Relaxed structures from a DFT study of the aqueous cleavage of the Si-O bond of Si(CH3)2(OH)-OSiH3 (a cluster model of a low-k organosilicate) by F⁻ with NH4⁺; 3 further explicit waters, its parts already together

They can include metastable forms and fragments. Learned potentials proposed many of the starting structures.

The reactants' complex (2 C, 1 F, 20 H, 1 N, 5 O and 2 Si atoms, singlet), relaxed in B3LYP-D4 in a continuum of water:
31
pbc="F F F"
C 3.017 1.039 0.69
Si 1.208 1.328 0.418
C 0.703 3.109 0.382
O 0.398 0.498 1.596
O 0.764 0.677 -1.059
Si 1.247 -0.501 -2.108
F -2.141 0.552 1.492
N -2.133 -2.068 1.036
O 0.69 -2.251 1.607
O -2.642 -1.726 -1.777
O -2.164 0.899 -1.113
H 3.613 1.515 -0.105
H 3.247 -0.039 0.697
H 3.336 1.461 1.657
H 0.945 3.603 1.337
H 1.227 3.646 -0.426
H -0.382 3.205 0.21
H -0.612 0.554 1.599
H 0.168 -0.689 -3.104
H 1.483 -1.776 -1.384
H 2.498 -0.095 -2.793
H -2.324 -2.149 0.016
H -2.239 -1.051 1.305
H -1.149 -2.343 1.23
H -2.778 -2.659 1.566
H 1.19 -2.478 0.807
H 0.677 -1.263 1.622
H -2.476 -0.76 -1.631
H -1.937 -2.014 -2.376
H -1.204 0.962 -1.269
H -2.23 0.813 -0.123

The products' complex (2 C, 1 F, 20 H, 1 N, 5 O and 2 Si atoms, singlet), relaxed in B3LYP-D4 in a continuum of water:
31
pbc="F F F"
C -1.246 0.02 2.108
Si -0.278 -1.494 1.664
C -1.291 -3.006 1.344
O 0.737 -1.248 0.406
O 1.549 1.102 -0.121
Si 2.546 1.892 0.878
F 0.661 -1.827 2.974
N -0.87 2.069 -0.752
O 1.75 0.656 -2.726
O 0.078 -1.528 -2.265
O -2.247 -0.21 -1.72
H -0.582 0.887 2.259
H -1.958 0.265 1.305
H -1.819 -0.144 3.035
H -1.96 -2.838 0.485
H -0.647 -3.87 1.115
H -1.912 -3.257 2.219
H 1.09 -0.296 0.225
H 2.813 1.117 2.128
H 1.984 3.211 1.302
H 3.874 2.176 0.255
H -1.44 1.272 -1.119
H -1.34 2.479 0.061
H 0.101 1.713 -0.471
H -0.779 2.786 -1.477
H 1.772 0.857 -1.745
H 2.657 0.41 -2.959
H 0.671 -0.8 -2.568
H 0.301 -1.597 -1.308
H -1.45 -0.729 -2.006
H -2.763 -0.068 -2.527

An intermediate (2 C, 1 F, 20 H, 1 N, 5 O and 2 Si atoms, singlet), relaxed in B3LYP-D4 in a continuum of water:
31
pbc="F F F"
C -0.282 1.374 -0.872
Si 0.012 0.76 0.88
C 0.11 1.978 2.305
O -0.065 -0.914 1.228
O 1.786 0.597 0.663
Si 3.036 0.443 1.701
F -1.887 0.683 1.102
N -3.306 -0.419 -0.886
O 2.486 -0.456 -1.76
O -1.606 -2.115 -2.331
O 0.694 -2.436 -0.931
H -1.148 2.051 -0.923
H 0.598 1.896 -1.274
H -0.493 0.52 -1.538
H -0.85 2.47 2.517
H 0.428 1.455 3.224
H 0.864 2.755 2.099
H -0.969 -1.186 1.447
H 4.161 -0.238 1.007
H 2.678 -0.356 2.904
H 3.525 1.768 2.172
H -2.777 0.017 -0.087
H -4.116 -0.934 -0.526
H -3.638 0.317 -1.517
H -2.68 -1.076 -1.417
H 2.12 0.092 -2.47
H 2.238 0.011 -0.923
H -0.754 -2.271 -1.84
H -1.968 -2.997 -2.502
H 0.445 -1.952 -0.106
H 1.355 -1.837 -1.347
